## alpha-Al2O3 [R-3c, #167], complex of a H interstitial and a H interstitial (H_i–H_i), in its lowest form at each charge
DFT (r2SCAN) results
remark: not checked against measurements
relaxation volume ΔV_rel of the 0 charge state: 4.8 Å³
dE_f/dε for biaxial strain in the (001) plane, tension positive, q = 0: -149 meV/%
lowest slope of formation energy vs. tensile strain among defect orientations, uniaxial stress along [100], charge 0: -57 meV/%
dE_f/dε for uniaxial stress ∥ [100] (ε > 0 in tension, q = 0, max. over orientations): -48 meV/%

## gas-phase reaction Zr(N(CH3)2)4 → ZrH(N(CH3)2)3 + CH3NCH2
r2SCAN-D4//PBE0-D3(BJ) results
remark: not checked against measurements
molar reaction enthalpy at 298 K: 191.7 kJ/mol

## amorphous Y2O3 on amorphous SiO2, O atom (bonded to 1 Si at 1.61 Å and 3 Y at 2.33 to 2.79 Å; at the interface) in a stack
hybrid DFT (HSE06) results
remark: one small model of the interface
q_IAO(O) in the ground state: -0.89 e

## gas-phase dissociation Mo(MeCp)(NO)⁻ → Mo(NO) + MeCp⁻
ωB97M-V//ωB97X-D3(BJ) results
remark: not checked against measurements; spin-contaminated
ΔE of dissociation at 0 K: 3.26 eV

## Sr2Au6Zn3 [R-3c], r2SCAN structure
r2SCAN + Boltzmann transport with a constant relaxation time results
remark: this method missed its lab check on Hall coefficients for a constant mean free path; the mean Hall coefficient's sign depends on the scattering that is assumed
initial slope dρ_H/dB of the ordinary Hall resistivity for B ∥ a at 295 K (negative if electron-like): -1.02 ×10⁻¹⁰ m³/C
low-field ordinary Hall coefficient RH at 295 K for B ∥ c: 2.82 ×10⁻¹⁰ m³/C
ordinary ⟨RH⟩ (295 K, B → 0, orientation average): 0.259 ×10⁻¹⁰ m³/C

## α-GaN, F interstitial (F_i), charge -1, no free-carrier scattering, 1e20 defects/cm³, averaged over directions
r2SCAN + T-matrix and Boltzmann transport results
remark: this method missed its lab check on dopants that give free carriers; the defect's scattering is probably a little low
lattice thermal conductivity reduction at 300 K: 32 %
1/κ_defective − 1/κ_pristine at 300 K: 2.0 m K/kW

## gaseous GeF4(NHMe2), name: (dimethylamine)tetrafluorogermanium
B2GP-PLYP-D3(BJ)//ωB97X-D3(BJ) results
remark: not checked against measurements
IP_vert: 11.96 eV
adiabatic ionization potential (cation consists of loosely bound fragments): 8.89 eV
adiabatic electron affinity (anion is a weakly bound complex of fragments): 0.71 eV
VDE of the anionic complex of weakly interacting fragments: 3.99 eV

## 4H-SiC, Fe incorporated on the Si sublattice (Fe_Si), 4H polytype, hexagonal (h) Si site, charge -1, 5 unpaired electrons, no free-carrier scattering, 1e20 defects/cm³
HSE06 (partly with r2SCAN force constants) + T-matrix and Boltzmann transport results
remark: the same calculation in r2SCAN missed its lab check on dopants that give free carriers; the defect's scattering is probably a little low; leaves out scattering by the defect's spin or reorientation
phonon thermal conductivity normal to the c-axis at 300 K: 252 W/(m·K)
lattice contribution to the thermal conductivity in the c direction at 300 K: 222 W/(m·K)

## SiF4 on an otherwise clean Co(0001) surface, coverage 1.19 per nm², intact
r2SCAN+rVV10 results
net Bader charge of the adsorbate: -0.08 e
change in surface work function due to the adsorbate: -0.15 eV
absolute Hirshfeld spin moment of the adsorbate: 0.04 Bohr magnetons

## pair of neutral K and I atoms in vacuum, lowest electronic state found, head-on collision, by centre-of-mass energy
scalar-relativistic Hartree-Fock results
remark: not checked against measurements
internuclear separation at closest approach for E = 1000 eV: 0.607 angstrom
internuclear separation at closest approach for E = 3000 eV: 0.4116 angstrom

## pair of neutral Tc and Ir atoms in vacuum, lowest electronic state found, classical scattering by the repulsive part of the potential, by centre-of-mass energy
scalar-relativistic CCSD(T) results
remark: not checked against measurements; less sure, as one determinant describes the pair poorly
momentum-transport cross section for collisions at 100 eV: 4.85 Å²

## gaseous SeMe⁺, triplet, cation of: methylselenium
PBE0-D3(BJ)//ωB97X-D3(BJ) results
remark: the singlet is spin-contaminated, so the true gap is probably about twice this
electronic energy difference (singlet minus triplet): 0.40 eV